| compound | space group | case | theory | remark | result |
|---|---|---|---|---|---|
| orthorhombic RbGe3As3 | Pnma | - | HSE | - | ΔHf -0.23 eV/atom |
| monoclinic ordered CsTe0.5Se1.5 | P21/c | (1 0 2)-oriented surface | r2SCAN+rVV10 | - | E_surf 0.19 J/m2 |
| orthorhombic Rb2CdO2 | Pbcn | - | r2SCAN+rVV10 | - | volume per atom 20.7 A^3/atom |
| Sc6Ga2N | Fm-3m | - | r²SCAN | - | compression modulus 86 GPa |
| monoclinic CaBiO3 | P21/c | - | HSE | - | calculated electronic band gap 1.58 eV |
| KMg2FeAlSi3O12 | P1 | - | r²SCAN | the magnetic order is undecided | magnetization M 0.20 μB per atom |
| Sn3O4 | P21/c | - | Boltzmann equation in r2SCAN+rVV10 | - | wave-like tunneling fraction of the lattice thermal conductivity at 300 K from the Boltzmann transport equation with r2SCAN 1.97 %; ratio of maximum to minimum directional lattice thermal conductivity at 300 K from the Boltzmann transport equation with the r2SCAN functional 4.73; minimum principal component of κph(300 K) from the BTE at the r²SCAN level 2.78 W/mK; average phonon linewidth-to-frequency ratio at 300 K from the Boltzmann transport equation with r2SCAN 1.16 %; r²SCAN+rVV10 κl,avg at T = 300 K 8.65 W/mK |
| orthorhombic ZrGeTe4 | Cmc21 | - | vdW-DF3-opt2 | - | crystallographic density Dx 6.36 g/cm^3; energy relative to competing phases -3 meV/atom |
| tetragonal ordered Sc3.5In1.5N | I4/mmm | temperature: 300 | Boltzmann equation in the hybrid HSE06 | without scattering by electrons; metallic, and in good metals electrons carry most of the heat; the lattice part leaves out scattering by electrons, so may be too high | average lattice thermal conductivity at 300 K (HSE06) 9.2 W/mK; lowest directional lattice thermal conductivity at 300 K from the Boltzmann transport equation with HSE06 2.97 W/mK; κL,max/κL,min at 300 K (HSE06, BTE) 4.16 |
| hexagonal YZnSn | P63/mmc | - | r2SCAN+rVV10, from the Fermi surface | - | average plasma frequency 4.41 eV |
| Y3ScO6 | Ia-3 | - | Boltzmann equation in r2SCAN | - | wave-like tunneling fraction of the lattice thermal conductivity at 300 K from the Boltzmann transport equation with r2SCAN 8.41 %; ratio of maximum to minimum directional lattice thermal conductivity at 300 K from the Boltzmann transport equation with the r2SCAN functional 1.00; minimum principal component of κph(300 K) from the BTE at the r²SCAN level 8.89 W/mK; average phonon linewidth-to-frequency ratio at 300 K from the Boltzmann transport equation with r2SCAN 1.72 %; average lattice thermal conductivity at 300 K (r2SCAN) 8.89 W/mK |
| orthorhombic ZnSiAsP | I212121 | missing P atom | the study of a defect in DD-RSH-CAM (with r2SCAN+rVV10's lattice and size correction) | - | depth of the defect donor level below the conduction band edge (DD-RSH-CAM functional) 1.05 eV; DD-RSH-CAM acceptor ionisation energy of the defect, measured from the valence band edge 0.93 eV; min(ET − EV, EC − ET) for the deepest defect level in DD-RSH-CAM 0.93 eV |